{"formula": "amorphous InGaZnO4 (cooled at 3 K/ps)", "case": "O atom (bonded to 2 In and 1 Zn; 2.39 Å from the defect) at interstitial H (charge -1; as H on metal; nearest metals Zn at 1.5 Å, Ga at 2.5 Å, Ga at 2.7 Å, In at 2.9 Å and Ga at 3.0 Å)", "xc": "DFT-r2SCAN", "remark": "such values missed their lab check; a learned potential made the glass; usually not the lowest form at this charge; includes a lasting rearrangement of the glass", "¹⁷O quadrupole coupling constant (C_Q) [MHz]": 6.13, "η_Q": 0.46}
{"formula": "indium gallium oxide (amorphous, 3 In per 1 Ga)", "case": "O atom (bonded to 3 In and 1 Ga; 3.25 Å from the defect) at interstitial H (charge +1; as a hydroxyl; nearest metals In at 2.4 Å, Ga at 2.6 Å, In at 2.7 Å, In at 2.9 Å and Ga at 3.2 Å)", "xc": "DFT-r2SCAN", "remark": "such values missed their lab check; a learned potential made the glass", "¹⁷O quadrupole coupling constant (C_Q) [MHz]": -1.91, "η_Q": 0.68}
{"formula": "amorphous In-Ga oxide (In:Ga = 1:1)", "case": "O atom (bonded to 2 In and 1 Ga at 1.81 to 2.17 Å), defect-free, quenched sample 2", "xc": "HSE06 on r²SCAN geometries", "remark": "such values missed their lab check; a learned potential made the glass", "¹⁷O quadrupole coupling constant (C_Q) [MHz]": 4.24}
{"formula": "a-In–Ga–Zn–O with cation ratio In:Ga:Zn = 2:2:1", "case": "O atom (bonded to 2 In and 2 Ga at 2.09 to 2.25 Å), quenched sample no. 7, free of defects", "xc": "HSE06 on r²SCAN geometries", "remark": "such values missed their lab check; a learned potential made the glass", "¹⁷O quadrupole coupling constant (C_Q) [MHz]": 3.15}
{"formula": "gallium zinc oxide (amorphous, 2 Ga per 1 Zn)", "case": "O atom (bonded to 2 Ga and 1 Zn; 3.88 Å from the defect) at interstitial H (charge +1; as a hydroxyl; nearest metals Ga at 2.4 Å, Ga at 2.5 Å, Zn at 2.8 Å, Zn at 2.9 Å and Zn at 3.3 Å)", "xc": "DFT-r2SCAN", "remark": "such values missed their lab check; a learned potential made the glass; includes a lasting rearrangement of the glass", "¹⁷O quadrupole coupling constant (C_Q) [MHz]": 5.50, "η_Q": 0.43}
{"formula": "amorphous In-Ga-Zn oxide (In:Ga:Zn = 1:1:4)", "case": "O atom (bonded to 4 Zn; 3.60 Å from the defect) at interstitial H (charge +1; as a hydroxyl; nearest metals Ga at 2.5 Å, Zn at 2.5 Å, Zn at 2.5 Å, Zn at 2.6 Å and Zn at 2.9 Å)", "xc": "LAK on r²SCAN geometries", "remark": "such values missed their lab check; a learned potential made the glass", "¹⁷O quadrupole coupling constant (C_Q) [MHz]": 1.25}
{"formula": "a-In–Ga–Zn–O with cation ratio In:Ga:Zn = 4:2:3", "case": "O atom (bonded to 1 In and 2 Ga at 1.96 to 2.22 Å), quenched sample no. 1, free of defects", "xc": "HSE06 on r²SCAN geometries", "remark": "such values missed their lab check; a learned potential made the glass; the sign means little, as η is near 1", "¹⁷O quadrupole coupling constant (C_Q) [MHz]": 3.59}
{"formula": "glassy In2O3", "case": "O atom (bonded to 3 In at 2.07 to 2.17 Å), quenched sample no. 4, free of defects", "xc": "r²SCAN with semicore states", "remark": "such values missed their lab check; a learned potential made the glass", "¹⁷O quadrupole coupling constant (C_Q) [MHz]": 4.25}